Computed values

## rutile GeO₂, nickel-on-germanium substitution (Ni_Ge), charge -1, spin 1/2, about D2h symmetry, nucleus: O with 2 Ge at 1.81 Å and 1 Ni at 2.00 Å, 2.0 Å from the atom with the most spin, mean of 2 alike
DD-PBE0 on HSE06 geometries results
isotropic ¹⁷O hyperfine coupling a: -88.2 MHz
axial ¹⁷O hyperfine coupling b (A∥ = a + 2b): -11.3 MHz
quadrupole coupling eQVzz/h of ¹⁷O: 7.64 MHz
net spin on the atom (in its Voronoi cell): 0.065 electrons

## TiSi₂(001) (Strukturbericht C54, clean surface), surface Ti atom (bonded to H and 8 Si, and to C and Si of the adsorbate; level with the adsorbate-free surface's top heavy atom) beside reacted SiMe3(OMe) (split into C3H9Si (on Si and Ti) and CH3O (on Ti)), at a coverage of 0.64/nm²
r²SCAN ΔSCF on r²SCAN+rVV10 geometries results
remark: its lab check passed, but had no case like this; the thin slab distorts; the surface is metastable, as it has a lower form; other products may be lower
core-level Ti 2p3/2 binding-energy shift (relative to the substrate's own line): 0.48 eV
initial-state part of the Ti 2p3/2 shift (relative to the substrate's own line): 0.86 eV
final-state (screening) part of the Ti 2p3/2 shift (relative to the substrate's own line): -0.38 eV

## the gas-phase ion-pair formation e⁻ + RuH(hfac)(CO)2 → RuH(CO)2⁺ + hfac⁻ + e⁻, hfac: hexafluoroacetylacetonato
ωB97M-V//ωB97X-D3(BJ) results
remark: not checked against measurements
thermochemical threshold energy at 0 K: 8.02 eV

## monoclinic HfO2 (space group P21/c), Ti on Hf's site next to Y on Hf's site, charge -1, atom: Y with 7 O at 2.16 to 2.35 Å, part of the defect
r²SCAN results
Bader charge of Y (ground state): 2.23 e

## gas-phase TS for protolytic formation of Ga(CH₃)₂Br from Ga(CH₃)₃ and HBr with release of CH₄, on the singlet surface
ωB97X-D3(BJ) results
Ga-C distance (breaking bond): 2.09 Å
Ga-C Mayer bond order (breaking bond): 0.74
H-Br distance (breaking bond): 1.59 Å
H-Br Mayer bond order (breaking bond): 0.63
Ga-Br distance (forming bond): 2.74 Å
Ga-Br Mayer bond order (forming bond): 0.32

## gaseous WO2((CH3)3CNH)Cl
ωB97X-D3(BJ) results
dipole moment: 5.09 D

## sapphire (Al₂O₃), carbon-on-oxygen substitution (C_O), overall spin moment 1 μB when the defect charge is -1, 0 μB when it is -2, metastable arrangement when it is -1
r²SCAN results
remark: such values missed their lab check
relaxation energy (charge -1, from the geometry of charge -2): 1.36 eV
Huang Rhys factor (charge -1, from the geometry of charge -2): 20
effective phonon energy (charge -1, along the -1/-2 configuration coordinate): 59 meV
relaxation energy (charge -2, from the geometry of charge -1): 1.40 eV
Huang Rhys factor (charge -2, from the geometry of charge -1): 20
effective phonon energy (charge -2, along the -1/-2 configuration coordinate): 60 meV

## oxygen vacancy with incorporated hydrogen near the interface between amorphous Al₂O₃ and the amorphous SiO₂ beneath it, at a depth of 2.1 Å in amorphous Al₂O₃ from interface 1
HISS results
remark: one site in one model; the defect moves or rebonds away from this site; includes a wider rearrangement of the stack; the same calculation in HSE06 missed its lab check
transition level above valence band of amorphous Al2O3 (+1/-1): 5.02 eV

## amorphous Ga-Zn oxide (Ga:Zn = 1:1), O atom (bonded to 3 Ga; 3.24 Å from the defect) at an O vacancy with one H 2.8 Å away (charge -1; as H on metal; the missing O was bonded to 2 Ga and 1 Zn; the metals nearest to the vacant site are Ga at 1.5 Å, Zn at 1.9 Å, Ga at 2.1 Å, Zn at 3.3 Å and Ga at 3.4 Å)
HSE06 on r²SCAN geometries results
remark: such values missed their lab check; a learned potential made the glass; metals trap two of the electrons
quadrupole coupling C_Q of ¹⁷O: 5.97 MHz

## Ru(0001) surface with a 1/4 ML p(2×2) oxygen adlayer in hcp hollow sites, surface Ru atom (bonded to O and 9 Ru, and to O of the adsorbate; 1.1 Å below the adsorbate-free surface's top heavy atom) beside intact adsorbed Si(nPr)(OMe)3, at a coverage of 0.57/nm²
r²SCAN on r²SCAN+rVV10 geometries results
Bader charge of Ru (ground state): 0.34 e
Bader charge of Ru (with the core hole, counting its charge): 0.02 e

## hydroxylated bixbyite In2O3(111), with 3.4 bridging OH per nm², surface O atom (bonded to H and In, and to Hf of the adsorbate; 0.5 Å above the adsorbate-free surface's top heavy atom) beside reacted Hf(NMe2)4 (turned into C8H25HfN4 (with H from the slab, on In and O)), coverage 0.56 per nm²
PBEsol ΔSCF on r²SCAN+rVV10 geometries results
remark: its lab check passed, but had no case like this; other products may be lower
core-level O 1s binding energy (from the vacuum level of the adsorbate-free surface, calibrated to one measured line): 535.64 eV
core-level O 1s binding-energy shift (relative to the substrate's own line): 1.59 eV

## SiC (space group P63mc), interstitial B at the Si core of the Frank partial of vacancy type, 4H polytype, Burgers vector 1/4[0001], line along ⟨11-20⟩, fault plane (0001), lowest core structure found, one defect per 12.3 Å of line
dielectric-dependent r²SCAN hybrid on r²SCAN geometries results
remark: the same calculation in r2SCAN missed its lab check in Si; the clean core has a lower form, which was corrected for
binding energy to the dislocation (positive if they attract, charge +1): 4.01 eV

## a-InGaO (In:Ga = 1:1), Ga atom (with a share of the trapped electrons; neighbours O at 1.90, 1.90 and 2.00 Å; nearest metal Ga at 2.55 Å; 1.46 Å from the defect) at an O vacancy (charge 0; the missing O was bonded to 1 In and 2 Ga; nearest metals Ga at 1.5 Å, Ga at 1.7 Å, In at 2.3 Å, In at 3.5 Å and In at 3.6 Å)
r²SCAN results
remark: not checked against measurements; a learned potential made the glass; with the core hole its sign may differ
initial-state Ga 1s binding-energy shift (relative to its element's mean in the defect-free film): -0.15 eV
initial-state Ga 1s binding-energy shift (relative to the same atom without the defect): 0.00 eV

## Sb-doped 2H-MoS₂ (P63/mmc, 6.25% of S sites substituted, 2.3×10²¹ cm⁻³), layered bulk, periodic dopants (q = 0), undoped r2SCAN+rVV10 cell, w/o SOC
HSE06 on r²SCAN+rVV10 geometries results
remark: not checked against measurements; its carriers just fill a band of the ordered array, and might be free in a random alloy
shift on doping of the lowest level into which the conduction band edge splits (minority spin): -0.021 eV
spectral weight of the lowest level into which the conduction band edge splits (minority spin): 56 %
shift on doping of the second-lowest level into which the conduction band edge splits (minority spin): 0.048 eV
spectral weight of the second-lowest level into which the conduction band edge splits (minority spin): 20 %
shift on doping of the third-lowest level into which the conduction band edge splits (minority spin): 0.143 eV
spectral weight of the third-lowest level into which the conduction band edge splits (minority spin): 15 %

## cubic ordered In₀.₂₅Al₀.₇₅P (space group P-43m, cubic), tin-on-phosphorus substitution (Sn_P), ordered alloy
r²SCAN with HSE06 band edges results
remark: such peaks were too low in GaN; this method missed its lab check on levels
emission peak if radiative (electron capture at charge 0): 0.97 eV

## amorphous mixed oxide of indium, gallium and zinc in the atomic proportions 1:3:2, Ga atom (with a share of the trapped electrons; neighbours O at 1.84, 1.95 and 2.05 Å; nearest metal Zn at 2.45 Å; 1.38 Å from the defect) at an O vacancy (charge 0; the missing O was bonded to 1 Ga and 3 Zn; nearest metals Zn at 1.2 Å, Ga at 1.4 Å, Zn at 3.0 Å, Zn at 3.2 Å and Ga at 3.2 Å)
HSE06 on r²SCAN geometries results
remark: such values missed their lab check; a learned potential made the glass; includes a lasting rearrangement of the glass
quadrupole coupling C_Q of ⁷¹Ga: -31.6 MHz
field-gradient asymmetry η: 0.44